Computed values

With TM, we obtain for CaBiO2I (Cmcm) (remark: doubtful: it includes the strain energy of another functional's geometry) a heat of formation of -2.0 eV per atom.
With PET-OMat-S (machine-learned potential), we obtain for tetragonal B2CoFe2 (#127) an elastic stiffness constant C44 of 187.3 GPa, an isotropic Poisson ratio (VRH) of 0.282, an aggregate compressional wave velocity VP of 7.224 km s⁻¹, a speed of sound (shear waves, polycrystal) of 3.983 km s⁻¹ and a Debye characteristic temperature from elastic data of 648.3 K.
Calculations on trigonal ClHf2Pd2Te7 (#164) (intermediate defect pair) with rVV10 (remark: doubtful) yield a defect pairing energy (negative when pairing is favourable) of 0.823 eV.
Calculations on antimony at the titanium position in rock-salt titanium(III) nitride (substitution level 1/27) with TPSS yield a density of states within about 0.4 eV of the Fermi energy of 0.400 states/eV per atom.
Calculations on Cr2Pd9Zn (P4/mmm) with DFT-r2SCAN (remark: not the ground state) yield a density of states within about 0.4 eV of the Fermi energy of 1.078 states/eV per atom, a spin polarization P close to the Fermi level of 35.89 % and a maximum atom-resolved spin moment of 3.313 Bohr magnetons.
With PET-OMat-S (machine-learned potential), we obtain for a rhombohedral As2In5N3(11-20) slab (#166) (3.5 Å slab) a γ_surf of 0.2 J/m².
Calculations on a tetragonal Pd4Te(0 0 1) slab (#114) (5.7 Å slab) with DFT-HSE06 (remark: doubtful: it includes the strain energy of another functional's geometry) yield a γ_surf of 1.2 J/m².
Calculations on a monoclinic GaInPSb(0 1 0) slab (#8) (10.6 Å slab) with MS-B86bl yield an electron affinity (EA) of 3.9 eV.
Calculations on rhombohedral C4MoTi3 (#166) with DFT-PBEsol yield an elastic stiffness constant C33 of 534.1 GPa, an elastic stiffness constant C44 of 220.0 GPa, an isotropic Poisson ratio (VRH) of 0.212, an aggregate compressional wave velocity VP of 9.730 km s⁻¹, a speed of sound (shear waves, polycrystal) of 5.880 km s⁻¹ and a Debye characteristic temperature from elastic data of 900.4 K.
With rev-vdW-DF2, we obtain for monoclinic Ca4Cl4OS3 (#5) (remark: doubtful) an effective mass of electrons of 0.36 m0.
With DFT-HSE06, we obtain for the neutral lanthanum vacancy (8-fold site) in tetragonal La4Mg3Zn (#123) (32-atom host supercell) a density of states within about 0.4 eV of the Fermi energy of 0.878 states/eV per atom.
With DFT-PBEsol, we obtain for Li substituting for Mg in ScGaMgO4 (R3m) (1 in 4) an energy of substitution of 3.8 eV.